DFT results

formula  theory  remark  log10 of the doping limit in cm⁻³
crystal of BP with beryllium doping of 10^18.78 per cm³, thermally annealed at 700 °C following 900 °C growth at anion share 0.5 under hydrogen at 10^−1 bar  Ours   (r2SCAN)  in holes, at the solubility limit  18.38
WSe2 with 10^20.6 niobium dopant atoms per cubic centimetre, synthesized at 1100 °C with the anion share set to 0.65  VASP (PBEsol with hybrid band edges)  in holes, at the solubility limit  20.86
GeSi:Al (35% Si, N_Al = 10^19.5 cm⁻³, T_growth = 900 °C)  VASP (PBEsol)  in holes, at the solubility limit  20.54
crystal of GaAs with beryllium doping of 10^19.2 per cm³, thermally annealed at 400 °C following 900 °C growth at anion share 0.7 under hydrogen at 10^−1 bar  VASP (PBEsol)  in holes, at the solubility limit  20.89